Calculated properties

MoAl12 [Im-3, no. 204], after r2SCAN structural relaxation by GGA-PBEsol → ρ₀λ figure of merit in the constant-mean-free-path approximation 21.5 ×10⁻¹⁶ Ω m²
ZrSb [P2_13, no. 198], after r2SCAN structural relaxation by GGA-PBEsol → ρ₀λ figure of merit in the constant-mean-free-path approximation 19.0 ×10⁻¹⁶ Ω m²
β-tungsten monoboride by TASK (remark: not checked against measurements) → resistivity–mean free path product for transport along a, constant-λ approximation 9.22 ×10⁻¹⁶ Ω m², product of bulk resistivity and electron mean free path for current along b, with constant mean free path 7.77 ×10⁻¹⁶ Ω m², product of bulk resistivity and electron mean free path for current along c, with constant mean free path 5.67 ×10⁻¹⁶ Ω m², directionally averaged resistivity–mean free path product, constant-λ approximation 7.26 ×10⁻¹⁶ Ω m²
La4C2Br5 [Immm, no. 71], structure optimized with r2SCAN, axes chosen so that c > b > a by r2SCAN+SOC (remark: without dispersion, so weakly bound layers or chains may lie too far apart) → resistivity–mean free path product for transport along a, constant-λ approximation 27.0 ×10⁻¹⁶ Ω m², product of bulk resistivity and electron mean free path for current along b, with constant mean free path 265 ×10⁻¹⁶ Ω m², product of bulk resistivity and electron mean free path for current along c, with constant mean free path 2790 ×10⁻¹⁶ Ω m², ρλ product (constant mean free path, from the direction-averaged conductivity) 73.0 ×10⁻¹⁶ Ω m²
ScPdGa [Pnma, no. 62], r2SCAN-relaxed structure, b < a < c by GGA-PBEsol → resistivity–mean free path product for transport along a, constant-λ approximation 9.31 ×10⁻¹⁶ Ω m², product of bulk resistivity and electron mean free path for current along b, with constant mean free path 13.4 ×10⁻¹⁶ Ω m², product of bulk resistivity and electron mean free path for current along c, with constant mean free path 21.2 ×10⁻¹⁶ Ω m², ρλ product (constant mean free path, from the direction-averaged conductivity) 13.1 ×10⁻¹⁶ Ω m²
Lu7Te [Cmcm, no. 63], structure optimized with r2SCAN, axes chosen so that c > b > a by r2SCAN+SOC (remark: a lower, magnetic state may exist) → resistivity–mean free path product for transport along a, constant-λ approximation 12.7 ×10⁻¹⁶ Ω m², product of bulk resistivity and electron mean free path for current along b, with constant mean free path 63.9 ×10⁻¹⁶ Ω m², product of bulk resistivity and electron mean free path for current along c, with constant mean free path 87.5 ×10⁻¹⁶ Ω m², ρλ product (constant mean free path, from the direction-averaged conductivity) 28.3 ×10⁻¹⁶ Ω m²
SrZn2Ge2 [I4/mmm], r2SCAN structure by r2SCAN+SOC → resistivity–mean free path product for transport along a, constant-λ approximation 27.3 ×10⁻¹⁶ Ω m², product of bulk resistivity and electron mean free path for current along c, with constant mean free path 39.5 ×10⁻¹⁶ Ω m², ρλ product (constant mean free path, from the direction-averaged conductivity) 30.5 ×10⁻¹⁶ Ω m²
Zr2Au [I4/mmm, no. 139], after r2SCAN structural relaxation by r²SCAN (remark: the lattice has imaginary phonons at 295 K in one or more functionals) → resistivity–mean free path product for transport along a, constant-λ approximation 19.5 ×10⁻¹⁶ Ω m², product of bulk resistivity and electron mean free path for current along c, with constant mean free path 21.0 ×10⁻¹⁶ Ω m², ρλ product (constant mean free path, from the direction-averaged conductivity) 20.0 ×10⁻¹⁶ Ω m²
MoZn7 [Fm-3m, no. 225], after r2SCAN structural relaxation by r2SCAN+SOC → ρ₀λ figure of merit in the constant-mean-free-path approximation 16.5 ×10⁻¹⁶ Ω m²
YNiB4 [I4/mmm, no. 139], after r2SCAN structural relaxation by LAK → resistivity–mean free path product for transport along a, constant-λ approximation 23.4 ×10⁻¹⁶ Ω m², product of bulk resistivity and electron mean free path for current along c, with constant mean free path 21.5 ×10⁻¹⁶ Ω m², ρλ product (constant mean free path, from the direction-averaged conductivity) 22.7 ×10⁻¹⁶ Ω m²
Zr3Cu4Si4 [Immm], r2SCAN structure, axes a < b < c by GGA-PBEsol → resistivity–mean free path product for transport along a, constant-λ approximation 23.6 ×10⁻¹⁶ Ω m², product of bulk resistivity and electron mean free path for current along b, with constant mean free path 13.8 ×10⁻¹⁶ Ω m², product of bulk resistivity and electron mean free path for current along c, with constant mean free path 19.8 ×10⁻¹⁶ Ω m², ρλ product (constant mean free path, from the direction-averaged conductivity) 18.2 ×10⁻¹⁶ Ω m²
diniobium carbide (Nb2C) [P-3m1, no. 164], after r2SCAN structural relaxation by r²SCAN (remark: the lattice has imaginary phonons at 295 K in one or more functionals) → resistivity–mean free path product for transport along a, constant-λ approximation 26.4 ×10⁻¹⁶ Ω m², product of bulk resistivity and electron mean free path for current along c, with constant mean free path 23.0 ×10⁻¹⁶ Ω m², ρλ product (constant mean free path, from the direction-averaged conductivity) 25.2 ×10⁻¹⁶ Ω m²